Computed values

Task: estimate the r2SCAN+rVV10 result for WTe2 (R3m) (elements: metals).
Answer: minimum anti-site pair energy 6.24 eV

Q: What does B3LYP give for Rh2As (Fm-3m)?
A: The calculated electronic band gap is 0.00 eV.

Q: What does r2SCAN give for Gd4Cu2O(213) (I4/mmm, #139)?
A: The surface energy per unit area is 1.00 J m⁻².

Task: estimate the RPBE result for ordered LaGe0.5Si1.5(001) (Imm2, #44).
Answer: RPBE E_ads(N2, molecular) -0.08 eV

Q: What does r2SCAN+rVV10 give for Li3Cd20SbSe24 (R3)?
A: The G-modulus is 12 GPa and the Young modulus is 34 GPa.

Q: What does r2SCAN give for GaAsO4 (I41md, #109)?
A: The K0 is 216 GPa.

Q: What does r2SCAN give for Nb3C2O2 (R-3m, #166)?
A: The K0 is 108 GPa.

Task: estimate the PBEsol result for Pt4Pb (P4/m, #83).
Answer: cell volume per atom 16.5 Å³ per atom

Q: What does PBEsol give for ScHf3N4Te2 (P-3m1, #164)?
A: The G-modulus is 62 GPa and the Young modulus is 160 GPa.

Task: estimate the r2SCAN result for TaBe2 (Fd-3m, #227).
Answer: cell volume per atom 11.5 Å³ per atom

Q: What does HSE06 give for In2GaAs3 (Cmc21, #36)?
A: The calculated Eg (direct) is 0.74 eV and the calculated band gap with SOC is 0.62 eV.

Q: What does HSE06 give for Tl2Ta4O11 (C2/c, #15)?
A: The magnetization M is 0.00 Bohr magnetons per atom.